Task: estimate the r2SCAN+rVV10 result for a single Al adatom on Ta(110) under 1.5% of biaxial compression.
Answer: shortest distance to an Ta atom at the most stable adsorption site 2.63 Å, adatom z coordinate at its ground-state site, with the clean surface's topmost atom at z = 0 1.92 Å, Bader charge q in the most favorable site 0.15 e and abs(m_s) of the adatom from Hirshfeld partitioning, lowest-energy adsorption site 0.00 μ_B